When a two-dimensional structure of Bi2MgTe4 [R-3m, no. 166] (2 layers) is calculated with HISS, the E_vac − E_CBM is 3.9 eV.

We ran r2SCAN+SOC on the Au5Cu (10-10) surface [P-62m, no. 189] (17.0 Å film) and found that its vacuum work function is 5.0 eV.

When In-site Zn (Zn_In) (site 2 of 4) in AuInSn [Cm, no. 8] (1 in 12) is calculated with PBEsol, the near-Fermi-level density of states (DOS, window half-width ≈ 0.4 eV) is 0.376 states/eV per atom.

When Cu-site Fe (Fe_Cu) in AuCoCuSn3 [P-3m1, no. 164] (1 in 6) is calculated with r2SCAN+rVV10 (remark: doubtful), the near-Fermi-level density of states (DOS, window half-width ≈ 0.4 eV) is 0.487 states/eV per atom, the spin polarisation of the electronic states near the Fermi level is -3.25 %, the total magnetization of the cell is 2.957 μ_B and the largest local spin magnetic moment μ_spin is 2.574 μ_B.

We ran LDA on a (001) film of Ca3Mg2In2 (about 10 Å thick (on the ordered crystal's own axes), with Li for the outermost Ca) and found that its calculated band gap E_g is 0.0 eV.

We ran vdW-DF2 on the (0001) surface of Ti6Bi2N [P-3m1] (19.2 Å film) and found that its near-Fermi-level density of states (DOS, window half-width ≈ 0.2 eV) is 1.272 states/eV per atom.

When Ce2HLiO3 [Immm, no. 71] is calculated with SevenNet-0 (machine-learned potential), the cell volume per atom is 12 Å^3/atom.

We ran HSE06 on Cu-site Cd (Cd_Cu) in Au4CuSn3 [P-6m2, no. 187] (1 in 4) and found that its near-Fermi-level density of states (DOS, window half-width ≈ 0.4 eV) is 0.338 states/eV per atom.

We ran PBEsol on the C2O6RbSm (001) surface [C2/c, no. 15] (13.3 Å film) and found that its surface energy σ is 0.3 J/m2.

We ran PBEsol on a neutral Tl vacancy (V_Tl) in Fe3S4Tl2 [C2/m, no. 12] (36-atom cell) (remark: doubtful) and found that its near-Fermi-level density of states (DOS, window half-width ≈ 0.4 eV) is 0.704 states/eV per atom, its spin polarisation of the electronic states near the Fermi level is 0.10 %, its total magnetization of the cell is 0.750 μ_B and its largest local spin magnetic moment μ_spin is 0.616 μ_B.

When IrCo2NiGa4 [R-3m] is calculated with vdW-DF-C09, the near-Fermi-level density of states (DOS, window half-width ≈ 0.2 eV) is 0.541 states/eV per atom, the spin polarisation of the electronic states near the Fermi level is -22.99 % and the largest local spin magnetic moment μ_spin is 0.495 μ_B.

We ran PBEsol on the (110) surface of chalcopyrite CuGaTe2 [I-42d] (4.2 Å film) and found that its calculated band gap E_g is 1.2 eV. Measurements on bulk CuGaTe2 (chalcopyrite, I-42d) find a band gap of 1.23 eV.

We ran LDA on the As4CdIn4Se (11-20) surface [R3m, no. 160] (6.5 Å film) and found that its E_vac − E_CBM is 4.6 eV.

When the (010) surface of LaPd2Sn2 [C2/m] (6.8 Å film) is calculated with HSE06, the near-Fermi-level density of states (DOS, window half-width ≈ 0.2 eV) is 0.549 states/eV per atom.

When neutral Ti on the Nb site (Ti_Nb) in GaMoNbTi [P4mm, no. 99] (32-atom cell) is calculated with PBEsol, the near-Fermi-level density of states (DOS, window half-width ≈ 0.4 eV) is 0.542 states/eV per atom.

When Ta5Nb2Co6 [R-3m] is calculated with PBEsol, the lowest ω_opt(Γ) (< 0 if imaginary) is 79.43 1/cm.